Calculated properties

r²SCAN+rVV10 run on (100) Ge2 Nb2 Ni1 surface (C2/m), thickness t = 17.1 Å finished: electronic DOS in a window of about ±0.2 eV centered on the Fermi energy = 0.434 states/eV per atom
PBEsol run on (001) Bi1 Pt1 S1 surface (P213), thickness t = 12.6 Å finished: electronic DOS in a window of about ±0.2 eV centered on the Fermi energy = 0.323 states/eV per atom
HISS run on Nb2VSi2 (P4/mbm), (101) surface, 12.4 Å film finished: electronic DOS in a window of about ±0.2 eV centered on the Fermi energy = 0.414 states/eV per atom
OFR2 run on MgLaCuGa2 (I-4m2) finished: electronic DOS in a window of about ±0.2 eV centered on the Fermi energy = 0.453 states/eV per atom
HSE06 run on Al3 Au2 Hf2 Rh1 Zr1 (Amm2) finished: electronic DOS in a window of about ±0.2 eV centered on the Fermi energy = 0.335 states/eV per atom
HISS run on (110) Al5 Co1 Pd4 surface (P4/mmm), thickness t = 4.2 Å finished: electronic DOS in a window of about ±0.2 eV centered on the Fermi energy = 0.241 states/eV per atom, spin polarisation near the Fermi level = 2.45 %, largest local magnetic moment (spin contribution) = 1.827 μ_B
HSE06 run on (001) Sn1 Zr3 surface (Cmcm), thickness t = 10.3 Å finished: electronic DOS in a window of about ±0.2 eV centered on the Fermi energy = 0.887 states/eV per atom
HSE06 run on Co5 Fe6 Ni1, thin film exposing the (10-10) face, thickness ≈ 10 Å, indexed as {211} in the underlying cubic cell, Pt substituted for the outermost Fe finished: electronic DOS in a window of about ±0.2 eV centered on the Fermi energy = 0.266 states/eV per atom, spin polarisation near the Fermi level = -8.03 %, largest local magnetic moment (spin contribution) = 3.427 μ_B
HISS run on V2MoSe6 (C2/m), sheet, 2 layers (remark: doubtful) finished: electronic DOS in a window of about ±0.2 eV centered on the Fermi energy = 0.122 states/eV per atom
vdW-DF-cx run on (001) Bi1 Ge1 Y1 surface (Cmcm), thickness t = 8.3 Å finished: electronic DOS in a window of about ±0.2 eV centered on the Fermi energy = 0.480 states/eV per atom
PBEsol run on MgZrPd2, (110) film, about 9 Å thick, with Sn for the outermost Mg (remark: doubtful) finished: electronic DOS in a window of about ±0.2 eV centered on the Fermi energy = 0.736 states/eV per atom
HSE06 run on (010) Cu1 Ir2 Si3 Sr2 surface (Amm2), thickness t = 8.4 Å finished: electronic DOS in a window of about ±0.2 eV centered on the Fermi energy = 0.470 states/eV per atom
MVS run on Cr1 Ru2 (P63/mmc) finished: electronic DOS in a window of about ±0.2 eV centered on the Fermi energy = 0.763 states/eV per atom
HISS run on (110) In1 Ir2 Mg1 surface (Fm-3m), thickness t = 11.1 Å (remark: doubtful) finished: electronic DOS in a window of about ±0.2 eV centered on the Fermi energy = 0.240 states/eV per atom
MVS run on bct Sn (I4/mmm), (101) surface, 7.7 Å film (remark: doubtful) finished: electronic DOS in a window of about ±0.2 eV centered on the Fermi energy = 0.389 states/eV per atom
TM run on Hf5MnFe4 (P4/mmm) finished: electronic DOS in a window of about ±0.2 eV centered on the Fermi energy = 0.370 states/eV per atom
r²SCAN+rVV10 run on (11-20) Al3 Cu2 Ni2 surface (R3m), thickness t = 5.4 Å finished: electronic DOS in a window of about ±0.2 eV centered on the Fermi energy = 0.551 states/eV per atom
HSE06 run on (100) Cu2 Ga7 Sr3 surface (C2/m), thickness t = 13.7 Å (remark: doubtful) finished: electronic DOS in a window of about ±0.2 eV centered on the Fermi energy = 0.309 states/eV per atom
rev-vdW-DF2 run on TaNb2Al (P4/mmm), (110) surface, 4.8 Å film finished: electronic DOS in a window of about ±0.2 eV centered on the Fermi energy = 1.285 states/eV per atom
WC run on AuZn2Ga, (110) film, about 7 Å thick finished: electronic DOS in a window of about ±0.2 eV centered on the Fermi energy = 0.254 states/eV per atom
r²SCAN run on RhPtNi2 (I-4m2) finished: electronic DOS in a window of about ±0.2 eV centered on the Fermi energy = 0.926 states/eV per atom, mean magnitude of the group velocity on the Fermi surface = 3.036 10⁵ m/s, spin polarisation near the Fermi level = -59.29 %, largest local magnetic moment (spin contribution) = 0.936 μ_B
PBEsol+SOC run on CaIrCoSi2 (I-4m2) finished: electronic DOS in a window of about ±0.2 eV centered on the Fermi energy = 0.348 states/eV per atom
r²SCAN run on Ag1 In2 Sc3 (P4/mmm) finished: electronic DOS in a window of about ±0.2 eV centered on the Fermi energy = 0.715 states/eV per atom
HSE06 run on Nb3 Ti7, thin film exposing the (100) face, ≈13-Å-thick layer with the outermost Ti substituted by Ta, indices in the ordered crystal's lattice basis finished: electronic DOS in a window of about ±0.2 eV centered on the Fermi energy = 1.145 states/eV per atom
PBEsol run on (100) Ga1 La2 Ni2 surface (P4/mbm), thickness t = 3.6 Å (remark: doubtful) finished: electronic DOS in a window of about ±0.2 eV centered on the Fermi energy = 0.758 states/eV per atom
BEEF-vdW run on Fe4IrAl5, (110) film, about 8 Å thick finished: electronic DOS in a window of about ±0.2 eV centered on the Fermi energy = 0.767 states/eV per atom, spin polarisation near the Fermi level = -49.58 %, largest local magnetic moment (spin contribution) = 2.063 μ_B
LDA run on (100) Al1 Ge1 Sc1 surface (C2/m), thickness t = 4.1 Å finished: electronic DOS in a window of about ±0.2 eV centered on the Fermi energy = 0.527 states/eV per atom
HSE06 run on (100) N4 Sc4 Ti1 surface (I4/m), thickness t = 3.5 Å finished: electronic DOS in a window of about ±0.2 eV centered on the Fermi energy = 0.159 states/eV per atom
LDA run on N3 V1 Zr2 (Immm) finished: electronic DOS in a window of about ±0.2 eV centered on the Fermi energy = 0.558 states/eV per atom, spin polarisation near the Fermi level = 22.83 %, largest local magnetic moment (spin contribution) = 0.799 μ_B
PBEsol run on (001) Au2 Pd3 Sn2 surface (C2/m), thickness t = 19.6 Å finished: electronic DOS in a window of about ±0.2 eV centered on the Fermi energy = 0.385 states/eV per atom
WC run on (001) Ag1 Cu1 La1 surface (C2/m), thickness t = 11.5 Å finished: electronic DOS in a window of about ±0.2 eV centered on the Fermi energy = 0.708 states/eV per atom
r²SCAN run on (10-10) Nb3 Pt2 V3 surface (R32), thickness t = 6.1 Å finished: electronic DOS in a window of about ±0.2 eV centered on the Fermi energy = 1.172 states/eV per atom